Q: What does DFT-r2SCAN give for ScMnSi<sub>2</sub> [Pmmn]?
A: The modulus of rigidity is 55 GPa and the Young's modulus E is 141 GPa.

Q: What does DFT-r2SCAN give for MgNb3Fe2Co2Al16 [P4/mmm]?
A: The modulus of rigidity is 69 GPa and the Young's modulus E is 176 GPa.

Q: What does DFT-r2SCAN give for MnCo<sub>20</sub>Al<sub>2</sub>B<sub>7</sub> [Fm-3m]?
A: The modulus of rigidity is 117 GPa and the Young's modulus E is 301 GPa.

Q: What does DFT-r2SCAN give for Ti<sub>5</sub>MoC<sub>2</sub>N<sub>4</sub> [P-3m1]?
A: The modulus of rigidity is 208 GPa and the Young's modulus E is 506 GPa.

Q: What does DFT-r2SCAN give for Be<sub>13</sub>Si<sub>3</sub>B<sub>6</sub>C<sub>2</sub> [P1]?
A: The modulus of rigidity is 195 GPa and the Young's modulus E is 423 GPa.

Task: estimate the r2SCAN+rVV10 result for Th<sub>2</sub>AsON [P3m1].
Answer: modulus of rigidity 76 GPa and Young's modulus E 192 GPa

Q: What does DFT-r2SCAN give for MnPd4H [C222]?
A: The modulus of rigidity is 43 GPa and the Young's modulus E is 119 GPa.

Task: estimate the r2SCAN+U result for FeMoO3 [P-1].
Answer: modulus of rigidity 49 GPa and Young's modulus E 134 GPa

Task: estimate the DFT-r2SCAN result for Re2Si [Cmcm].
Answer: modulus of rigidity 135 GPa and Young's modulus E 357 GPa

Q: What does r2SCAN+rVV10 give for As<sub>3</sub>F [P-3]?
A: The modulus of rigidity is 13 GPa and the Young's modulus E is 33 GPa.